DFT results

| formula | symmetry | system | functional | result |
|---|---|---|---|---|
| monoclinic Ga6P3NSb2 | Cm | - | r²SCAN | mean density of states in a window of roughly ±0.4 eV centred on EF 0.067 states/eV per atom; maximum zone-centre vibrational frequency of the computational cell 519.8 cm^-1 |
| trigonal Sn2NiF6 | P-3 | - | rVV10 | hole conductivity effective mass (directional harmonic mean) 3.104 m₀; Hill-averaged shear modulus GH 22.58 GPa; Young's modulus (Voigt–Reuss–Hill average) 57.72 GPa; stiffness matrix element C11 81.79 GPa; stiffness matrix element C12 34.22 GPa; stiffness matrix element C13 25.68 GPa |
| hexagonal SrMgAl4 | P6/mmm | uniaxial [11-20] strain of -2% | PET-MAD-S 1.6 (machine-learned potential) | wavenumber of the lowest-lying optical phonon at the Brillouin zone centre (negative if imaginary) 98.55 cm^-1 |
| VIr7 | Fm-3m | - | GFN1-xTB (tight binding) | wavenumber of the lowest-lying optical phonon at the Brillouin zone centre (negative if imaginary) 84.88 cm^-1 |